Calculated properties

Compound; Space group; System; Method; Remark; Result
Mn2Ge; P63/mmc, #194; (11-20) slab, Mn2Ge termination above Mn2Ge; DFT-r2SCAN; -; work function Φ 4.27 eV
ordered In0.75Ga0.25N; Cm, #8; N_i; r²SCAN with HSE06 band edges; further charges may be stable; number of unpaired electrons in the +2 charge state 1
Bi2GeSe4; R-3m, #166; (0001) slab, Se termination above Bi, from the bulk band edges; DFT-HSE06; -; E_vac − E_CBM 4.82 eV
orthorhombic LaGaO3; -; (100) slab, O termination above LaGaO; DFT-r2SCAN; -; specific surface energy 1.35 J/m²
polar orthorhombic HfO2; Pca21, #29; Al_Hf–Si_Hf; DFT-HSE06; the host may rearrange around Al_Hf–Si_Hf(+1); "(0/+) level relative to the valence band maximum 0.85 eV; (0/+) level's depth below the conduction band minimum 5.23 eV"
Ag2Ta4O11; R-3c, #167; Ta_i; r²SCAN with HSE06 band edges; further charges may be stable; "(4+/5+) level relative to the valence band maximum 2.69 eV; (4+/5+) level's depth below the conduction band minimum 1.44 eV; (3+/4+) level relative to the valence band maximum 2.87 eV; (3+/4+) level's depth below the conduction band minimum 1.26 eV; (2+/3+) level relative to the valence band maximum 3.44 eV; (2+/3+) level's depth below the conduction band minimum 0.69 eV"
Na2HfSi2O7; P-1; N on O's site, site 2i at 0.22 0.61 0.83; r²SCAN with HSE06 band edges; further charges may be stable; photoluminescence linewidth at 300 K for recombination of a conduction-band electron with the defect in charge state 0 0.85 eV
K2Ge(IO3)6; R-3, #148; Pm_K; DFT-HSE06; "further charges may be stable; 4f levels left out"; "(0/2+) level relative to the valence band maximum 3.06 eV; (0/2+) level's depth below the conduction band minimum 1.47 eV"